θ-alumina [C2/m, No. 12], F_O-F_O associate, charge -1, spin 1/2, on the O site with 3 Al at a mean 1.83 Å and the O site with 3 Al at a mean 1.79 Å, about C1 symmetry, nucleus: Al with 2 O at 1.83 to 1.87 Å, 1 F at 1.98 Å and 1 Al at 2.46 Å, with the most spin by r2SCAN on HSE06 geometries (remark: the isotropic part lacks core polarization) -> ²⁷Al isotropic hyperfine coupling constant 53.2 MHz, ²⁷Al anisotropic hyperfine constant b (A∥ = a + 2b) 32.4 MHz
wurtzite aluminum nitride [P6₃mc, No. 186], Be_Al-C_N associate, charge +1, spin 1/2, about Cs symmetry, nucleus: Al with 4 N at 1.88 to 1.90 Å, 4.93 Å from the atom with the most spin, mean of 2 alike by HSE06 (remark: this charge is never the stable one; the isotropic part lacks core polarization) -> ²⁷Al isotropic hyperfine coupling constant 7.19 MHz, ²⁷Al anisotropic hyperfine constant b (A∥ = a + 2b) 1.09 MHz